Within DFT-PBEsol, AsNb (No. 109) ((100) biaxial strain, ε = -2.4%) is found to have a total energy per atom referenced to zero strain of 16.19 meV per atom and an avg. in-plane stress (+ = tension) of -6.413 GPa.
MgS<sub>2</sub>Se<sub>2</sub>Zn<sub>3</sub> (No. 160) was studied in r2SCAN+rVV10, where its ΔE<sub>f</sub> equals -1.1 eV per atom.
Bi<sub>2</sub>LaNi (No. 129) was studied in DFT-PBEsol, where its density of states within about 0.2 eV of the Fermi energy equals 0.694 states/eV per atom.
Within DFT (LDA), F<sub>6</sub>MgSn (No. 225) is found to have an isotropic shear modulus μ (Hill approximation) of 38.99 GPa, a Young's modulus (Voigt–Reuss–Hill average) of 102.3 GPa, a C<sub>11</sub> of 229.3 GPa, a C<sub>12</sub> of 21.33 GPa and a C<sub>44</sub> of 17.32 GPa.
Within rVV10, Se<sub>4</sub>Sn<sub>3</sub>Te<sub>2</sub> (No. 164) is found to have a bulk elastic modulus of 25 GPa.
Cu<sub>3</sub>W<sub>2</sub>Zn (No. 123) was studied in DFT (LDA), where its ΔE<sub>f</sub> equals 0.2 eV per atom.
Fe2Co (P-3m1) (-3% biaxial strain in the (0001) plane) was studied in PBEsol+DMFT, where its calculated E<sub>g</sub> equals 0.0 eV.
Within WC, HfOZr (No. 156) (sheared by +1.2% between the [0001] and [1-100] axes) is found to have a density of states within about 0.2 eV of the Fermi energy of 0.281 states/eV per atom and a mean magnitude of the group velocity on the Fermi surface of 5.469 10⁵ m/s.